HSE06 predicts that C5H5Cl2Ru (C2/c) has a calculated bandgap energy of 2.21 eV.